B3LYP-D4/C-PCM with no outer waters run on aqueous [Co(C3H4N2)2(OH)(H2O)3]⁺, octahedral, quartet, ligand bound by 2 ring N, protonated at ring N ×2; ligand, in any protonation state: pyrazole finished: highest vibrational wavenumber in the harmonic approximation = 3835 cm⁻¹
B3LYP-D4/C-PCM with no outer waters run on aqueous [Zr(C6H5O)(OH)(H2O)6]²⁺, dodecahedral, singlet, ligand bound by 1 phenolic O; ligand, in any protonation state: phenolate finished: highest vibrational wavenumber in the harmonic approximation = 3822 cm⁻¹
B3LYP-D4/C-PCM with no outer waters run on [AsO(C₂H₃O₂)₂(OH)₂]⁻ in aqueous solution, trigonal bipyramidal, singlet, ligand bound by 2 carboxyl O; ligand, in any protonation state: acetate finished: highest vibrational wavenumber in the harmonic approximation = 3172 cm⁻¹
B3LYP-D4/C-PCM with no outer waters run on aqueous-phase [VO(C₃H₂O₄)(H₂O)₃], distorted octahedral, doublet, ligand bound by 2 carboxyl O; ligand, in any protonation state: malonate finished: highest vibrational wavenumber in the harmonic approximation = 3835 cm⁻¹